Simulation summary

According to r2SCAN, Li2Sr3 (space group P42/mnm, #136) (cell and coordinates from the r²SCAN meta-GGA) (remark: the structure isn't fully relaxed) has a mean Fermi velocity vF of 3.92 ×10⁵ m/s.
According to HISS, an In–Au defect pair (In_Si–Au_Si) in silicon (Si) (overall spin moment 2 μB when the defect charge is 0, 1 μB when it is -1) (remark: the spin is unsure; such values missed their lab check) has a vertical PL energy, conduction band electron captured by the defect at q = 0 of 0.46 eV, a vertical photoionization energy for electron emission from charge state -1 of 0.78 eV, an Eem for hole capture at q = -1 (vertical, if radiative) of 0.64 eV and a vertical valence-band-to-defect transition energy, initial charge 0 of 0.96 eV.
According to optB88-vdW//PBE0-D3(BJ), the gas-phase reaction RuOF2 → RuF2 + O (remark: not checked against measurements; a ground state's spin is unsure; spin-orbit coupling is treated only roughly) has a ΔrH(298 K) of 520.3 kJ/mol.
At the PBEsol level, P42/nmc-phase ZrO2 whose cation sites are 3.12% Ba and whose O sites are 1.56% vacant, the vacancies compensating the dopant (epitaxially strained to the (001) plane of the polar phase at -1% biaxial strain, in its own lowest-energy orientation, single Zr31BaO63 SQS) (remark: the same calculation in r2SCAN+rVV10 missed its lab check) shows an energy relative to the polar orthorhombic Pca2_1 film of 28.1 meV per formula unit.
According to HSE06 on r2SCAN geometries, an O atom (neighbours Ga at 1.85 Å (which has 3 O), In at 2.05 Å (5 O), In at 2.14 Å (5 O); 5.68 Å from the defect) at an O vacancy holding one H (charge 0; as H on metal; the missing O was bonded to 1 Ga and 3 Zn; nearest metals Ga at 1.6 Å, Zn at 1.8 Å, Zn at 2.2 Å, Zn at 3.7 Å and Zn at 3.8 Å) in amorphous InGaZnO4 of low density (4.75 g/cm³) (remark: a learned potential made the glass; this form is never the stable one in HSE06) has an integrated s spin density within the atom's PAW sphere of 0.007 electrons and a np↑ − np↓ within the atomic PAW sphere of 0.044 electrons.
At the transition-state theory on r2SCAN+rVV10 level, the reaction O-H* + Hf(OtBu)4 → O-Hf(OtBu)3* + tBuOH (Hf(OtBu)4 = tetrakis(tert-butoxo)hafnium) on OH-terminated amorphous Ta2O5 (4.7 OH nm⁻²) (surface cell area 1.27 nm², p = 10 Pa) (remark: this method missed its lab check on sticking probabilities; a higher saddle may lie on the way; a lower path may exist; crowded by its periodic images; one patch of a glass that a learned potential made; the slab has a lower form) shows an activation energy for reaction out of the adsorbed state from the Arrhenius equation at 250 °C of 0.08 eV, a log10 of the pre-exponential factor for the reaction from the adsorbed state in s⁻¹ at 250 °C of 11.8, a log10 of the rate constant from the adsorbed state in s⁻¹ at 250 °C of 11.1, a log10 of the reverse rate constant in s⁻¹ at 250 °C of 12.8 and a log10 of the reaction probability at 250 °C of 0.0.
At the HSE06 level, hydrogen at an interstitial site near the junction of monoclinic-phase HfO2(001) and amorphous SiO2 (1.6 Å into the amorphous SiO2 from interface 1, bonded to 1 O at charge +1, bonded to 1 Si at charge -1, Fermi level at the VBM of monoclinic HfO2, against H2 molecules) (remark: one site in one model; includes a wider rearrangement of the stack; the H stays a proton, with its electrons on the stack's own atoms; not checked against measurements) shows a formation energy (q = 0) of 1.38 eV.
At the PBEsol on rescaled r2SCAN geometries level, a freestanding 0.84-nm-thick (0001)-oriented thin film of vanadium disilicide (VSi2) (space group P6222, #180) (4-atomic-layer-thick film) (remark: this method missed its lab check on elements' work functions) shows a work function of 4.16 eV.
According to r2SCAN+rVV10, one Kr atom in organosilicate glass (SiCOH) with CH2 as a quarter of its bridges (modelled as Si32C16O48H32) (at one cell's bottleneck, in a ring of 11 Si, 3 C and 8 O atoms, centred 0.95 Å from the nearest atom of the undisturbed glass, closest contact Kr to H 2.43 Å) (remark: the glass is a bond-switching model) has a length of the jump through the saddle point of 7.4 Å, a maximum net displacement of a glass atom in the jump over the barrier of 0.1 Å, an energy barrier for that single jump from its higher-energy side at coarser settings of 1.88 eV and an Em of that single hop from its lower-energy site (coarser settings) of 1.88 eV.
At the r2SCAN level, Mg5Hg3 (space group P63/mcm) (r2SCAN structure) shows a mean Fermi velocity vF of 9.89 ×10⁵ m/s.
According to RPBE on rescaled r2SCAN geometries, the F-H complex (off-center substitutional F at the Al site, interstitial H) in aluminum (Al) (space group Fm-3m, #225) (supercell size: 108 sites) (remark: not checked against measurements; takes r2SCAN's k-mesh correction, which is too large for this functional; may include binding to the vacancy beside F; the interaction reaches far, so further shells and periodic images may matter) has a maximum binding energy among the configurations examined (attraction positive) of 0.377 eV.
According to transition-state theory on HSE06-D3(BJ)//r2SCAN+rVV10, the reaction O-H* + Hf(NMe2)4 → O-Hf(NMe2)3* + HNMe2 (Hf(NMe2)4 = tetrakis(dimethylamido)hafnium) at a full inhibitor layer of bis(dimethylamino)dimethylsilane (bound by SiMe2(NMe2)2 + H* → SiC4H12N* + C2H7N; 2.1 per nm²) on OH-terminated amorphous SiO2 (4.1 OH nm⁻²) (surface cell area 1.45 nm², p = 10 Pa) (remark: not checked against measurements; one patch of a glass that a learned potential made; the slab has a lower form; with estimated vibrations) has an activation energy for reaction out of the adsorbed state from the Arrhenius equation at 250 °C of 0.63 eV, a log10 of the rate constant from the adsorbed state in s⁻¹ at 250 °C of 5.2, a log10 of the reverse rate constant in s⁻¹ at 250 °C of 3.9 and a log10 of the reaction probability at 250 °C of -7.6.
According to r2SCAN+rVV10, layered hexagonal (held flat) GaN with Sc on 41.7% of the cation sites (clamped to the wurtzite phase's (0001) plane at 0% biaxial strain, one quasi-random Ga28Sc20N48 cell) (remark: not checked against measurements) has an a-axis lattice parameter of 3.333 Å and a c-axis lattice parameter of 4.775 Å.
At the PBE0-D3(BJ)/SMD//B3LYP-D4 level, HF-assisted hydrolysis of the Si-Br bond of SiH2(SiH3)-Br (cluster model of halogen-etched Si) in water (3 additional explicit H₂O, etchant at 1 mol L⁻¹, associative reaction path) (remark: this method missed its lab check; no saddle was found, so a constrained structure stands in for it) shows a G(TS1) − G(separated reactants) for Si–O formation at 25 °C of 32.0 kJ/mol.
According to RPBE, interfacial Al in the Cu(111)/N-TiN(111) coincidence interface (N-terminated TiN) (solute coverage 1 atom per 0.66 nm², 4:3 coincidence cell, 30° rotation, TiN strained -2.4% and -2.4%) (remark: the same calculation in r2SCAN missed its lab check; an idealized interface, with no sites tried inside the TiN) has a Rice-Wang embrittlement energy per solute atom, signed negative for embrittlers and positive for cohesion enhancers, solute ending up on the Cu fracture surface of 0.46 eV.
According to r2SCAN, a freestanding 0.43-nm-thick (112)-oriented thin film of tantalum phosphide (TaP) (space group I41md, #109) (asymmetric slab of 4 atomic layers, Ta-terminated top surface) (remark: this method missed its lab check on elements' work functions; counted from a Fermi level inside its gap) has a (Φ_top + Φ_bottom)/2 of 4.51 eV.
At the r2SCAN+rVV10 level, a free-standing (001) film of 2 cation layers cut from α-PbO2-type (Pbcn) TiO2 (indexed on a 4.5 × 5.5 × 4.9 Å cell, bare) (remark: not checked against measurements; the film left that phase as it relaxed, and what it became depends on the search) shows a separation of cation layers 1 and 2 (layer 1 outermost, mean of the two faces) of 2.259 Å.
According to CCSD(T)//ωB97X-D3(BJ), gaseous Mn(MeCp) (name: (methylcyclopentadienyl)manganese) has a vertical ionization potential of 6.95 eV and an adiabatic ionization energy (AIE) of 6.72 eV.
According to r2SCAN ΔSCF, a F–Al defect pair (F_i–Al_Ge) in germanium (Ge) (at the measured lattice, charge -2, atom: F with 1 Al at 1.80 Å, part of the defect) (remark: such values missed their lab check, which had only other elements; one k-point can split like atoms by about 0.3 eV) has a F 1s XPS chemical shift vs. interstitial F (q = -1) of 1.16 eV, an initial-state contribution to the F 1s core-level shift relative to interstitial F in charge state -1 of 0.63 eV and a F 1s XPS shift due to final-state effects (referenced to interstitial fluorine in the -1 charge state) of 0.53 eV.
At the HISS level, interstitial Ir in monoclinic HfO2 (space group P21/c) (net spin 2 μB at charge +5 and 1 μB at charge +4) (remark: an unsure charge correction; the host also self-traps holes; such barriers missed their lab check, and real ones can be far lower) shows a classical barrier to hole trapping by the defect in charge state +4, from configuration-coordinate curves of 0.12 eV and an Eb (Marcus), hole capture, q = +4 of 0.12 eV.
At the r2SCAN-D4//PBE0-D3(BJ) level, the gas-phase reaction TiCl3(SH) → TiCl3 + SH (remark: not checked against measurements) shows a bond dissociation enthalpy (BDE) at 298 K of 295.1 kJ/mol.
At the RPBE ΔSCF on r2SCAN+rVV10 geometries level, a C atom (in C8H20N2Si; bonded to 3 H and C; C-C 1.53 Å; one of 3 alike) of reacted SiH2(NHtBu)2 (split into C8H21N2Si (on Ru) and H (on Ru)) on pristine ruthenium (0001) substrate (coverage = 0.63/nm2) (remark: its lab check passed, but had no case like this; other products may be lower; a charge-transfer final state, so the main line may lie higher) shows a C 1s BE (vs. EF, one-point calibration to experiment) of 284.74 eV.
According to LDA, tetragonal (P42/nmc) HfO2 with Co on 6.25% of the cation sites and compensating vacancies on 3.12% of the O sites (stress-free, one quasi-random Hf30Co2O62 cell) (remark: the same calculation in r2SCAN+rVV10 missed its lab check; the tetragonal cell is distorted, and is tetragonal only on average; the gap is narrow, which makes responses unsure) has an average low-frequency dielectric constant at constant strain of 49.9, a smallest principal component of the clamped static dielectric tensor of 20.5, a middle principal static relative permittivity at fixed strain of 40.7 and a largest principal static dielectric constant at fixed strain of 88.3.
At the LAK on r2SCAN geometries level, an O atom (bonded to 3 In and 1 Zn at 2.09 to 2.40 Å) in amorphous 4:1:1 indium-gallium-zinc oxide (no defects, quench #2) (remark: such values missed their lab check; a learned potential made the glass) shows a ¹⁷O NMR quadrupolar coupling parameter C_Q of 2.96 MHz.
At the scalar-relativistic r2SCAN level, an isolated pair of neutral Ne and Ge atoms (lowest electronic state found, spin-unrestricted) shows an excess of α over β electrons at an interatomic distance of 0.15 Å of 0.00, an excess of α over β electrons at an interatomic distance of 0.2 Å of 0.00, an excess of α over β electrons at an interatomic distance of 0.25 Å of 2, an excess of α over β electrons at an interatomic distance of 0.3 Å of 2, an excess of α over β electrons at an interatomic distance of 0.35 Å of 2 and an excess of α over β electrons at an interatomic distance of 0.4 Å of 2.
According to r2SCAN + a Boltzmann size-effect model, TiNi2Cu (space group Pmmn, #59) ((010) top surface, current along [100], single crystal, fully diffuse surfaces, setting with a < b) (remark: not checked against measurements; its bulk resistivity comes from a calculation that missed its lab check) has a 295 K resistivity of a square nanowire, 5 nm × 5 nm cross-section of 29.4 μΩ-cm, a 295 K resistivity of a square nanowire, 10 nm × 10 nm cross-section of 19.4 μΩ-cm and a 295 K resistivity of a square nanowire, 20 nm × 20 nm cross-section of 14.5 μΩ-cm.
According to ωB97M-V//ωB97X-D3(BJ), the dissociative attachment process e + BH2Br → H + BHBr⁻ in the gas phase (remark: not checked against measurements) has a thermodynamic energy threshold E_thr at 0 K of 3.53 eV.
At the PBEsol level, a Mo monovacancy in Mo3Al (space group Pm-3n, #223) (remark: the same calculation in r2SCAN missed its lab check on diffusion in compounds) shows an effective defect formation energy in the stoichiometric compound at 300 °C of 3.26 eV.
At the r2SCAN level, Si substituting for Al at the Σ3 (111)[1-10] symmetric tilt grain boundary in NiAl with the CsCl structure (replacing the most tightly squeezed aluminum atom, one solute atom for every 0.57 nm²) (remark: not checked against measurements) shows an E_seg relative to a substitutional site in bulk NiAl (negative if bound) of -0.17 eV.
At the RPBE on r2SCAN geometries level, substitutional Y on the Rh site at the maximum of the generalized stacking fault energy (GSFE) curve for 1/6[11-2] slip on the (111) plane in rhodium metal (Rh) (space group Fm-3m, #225) (remark: not checked against measurements) shows a segregation energy at the site closest to the fault plane (negative = bound) of -0.278 eV.
At the r2SCAN level, an Ir dopant on a Si site in titanium disilicide (TiSi2) (space group Fddd, #70) (axes labelled so that c > b > a) (remark: not checked against measurements) shows a ΔEf relative to the most stable Ir site (Ti-rich limit set by E_f = 0 for a native defect) of 0.00 eV, a ΔEf relative to the most stable Ir site (Si-rich limit set by E_f = 0 for a native defect) of 4.90 eV and a formation energy relative to the most stable Ir site, at the midpoint of the chemical potential range of 2.15 eV.
At the r2SCAN+rVV10 level, Zn:ZrO2 in the antipolar Pbca phase, 9.38 cation% Zn, with compensating V_O on 4.69% of O sites (0 GPa, Zr29Zn3O61 quasirandom supercell, single configuration) (remark: not checked against measurements) shows a shortest pseudocubic lattice parameter of 5.047 Å, a second-longest pseudocubic lattice parameter of 5.102 Å and a long-axis lattice parameter of the pseudocubic cell of 5.206 Å.